Computed values

| Compound | Symmetry | System | Method | Remark | Result |
|---|---|---|---|---|---|
| AlN | - | Mg_Al–Ti_Al, charge -1, spin 1/2, about Cs symmetry, nucleus: Al with 4 N at 1.85 to 1.90 Å, 3.18 Å from the atom with the most spin, mean of 2 alike | DD-PBE0 on HSE06 geometries | the isotropic part lacks core polarization | a_iso(²⁷Al) 11.6 MHz; ²⁷Al anisotropic hyperfine constant b (A∥ = a + 2b) 0.96 MHz |
| Ni2Al3 | P-3m1 | freestanding NW (wire axis ∥ [2-1-10], D = 0.66 nm), 10 atoms per unit cell, composition Al6Ni4 | r2SCAN | - | fraction of bulk bonds broken in the ideal cut (bond cutoff 2.91 Å) 34 %; fraction of undercoordinated atoms in the ideal bulk-cut structure 90 % |
| non-crystalline Ga2O3 | - | Ga atom (bonded to 5 O; 3.64 Å from the defect) at interstitial H (charge -1; as a hydroxyl; nearest metals Ga at 2.4 Å, Ga at 2.6 Å, Ga at 3.0 Å, Ga at 3.4 Å and Ga at 3.4 Å) | r2SCAN | such values missed their lab check; a learned potential made the glass; metals trap two of the electrons; includes a lasting rearrangement of the glass | quadrupole interaction constant C_Q of the ⁷¹Ga nucleus -9.5 MHz; quadrupolar asymmetry 0.83 |
| diamond (Fd-3m) with As_C defects at a concentration of 2.8×10²¹ cm⁻³ (site fraction 1.56%) | - | periodic charge-neutral doping, pristine r2SCAN lattice constants, SOC not included | LAK on r2SCAN geometries | not checked against measurements | Ω_cell × rms electron–dopant matrix element M_kk′ for k and k′ 0.88 Å⁻¹ apart at 0.00 eV from the band edge 42 eV Å³ |
| a Si dangling bond (backed by three C) with P in place of the Si near the interface of Al2O3 on 4H-SiC(0001) | - | 0.9 Å into the 4H-SiC from interface 1, the Si face, (0001), of 4H-SiC against Al2O3 | HISS | one site in one model; one charge is only metastable; the same calculation in HSE06 missed its lab check | defect level (0/-1) above E_V of 4H-SiC 4.56 eV; defect level (0/-2) above E_V of 4H-SiC 4.22 eV; defect level (-1/-2) above E_V of 4H-SiC 3.88 eV |
| gaseous GaMe3(CO) | - | name: carbonyltrimethylgallium | binary-encounter-Bethe (BEB) theory on G0W0 levels//ωB97X-D3(BJ) | not checked against measurements | total electron-impact ionization cross section at 70 eV 16.0 Å²; total electron-impact ionization cross section at 100 eV 15.7 Å²; total electron-impact ionization cross section at 200 eV 12.7 Å²; total electron-impact ionization cross section at 500 eV 7.75 Å²; total electron-impact ionization cross section at 1000 eV 4.82 Å² |
| fifth transition state in the aqueous cleavage of the Si-N bond of Si(NH2)2(OH)-N(SiH3)2 (a cluster model of silicon nitride) by H3PO4 with H3O⁺ | - | 3 further explicit waters, etchant at 1 mol/L, its parts already together, associative path; at this point: Si-N breaks | B3LYP-D4/C-PCM | - | Si–N distance to the leaving group 2.814 Å; imaginary frequency magnitude 69 cm⁻¹ |
| Al(CH3)Cp adsorbed on Al-terminated D023-ZrAl3(110) | - | - | RPBE//rev-vdW-DF2 | the same calculation in rev-vdW-DF2 missed its lab check; some starts fell apart, so it may be short-lived | formation energy relative to Al(s), CH4(g) and H2(g) 6.88 eV |